Calculated properties

We ran DFT-r2SCAN on Ca3ZnO4 [No. 167] and found that its volume is 13.2 Å³ per atom.